{"compound": "CoNiCu", "space_group": "I4mm", "method": "HSE06", "formation energy [eV/atom]": -0.01}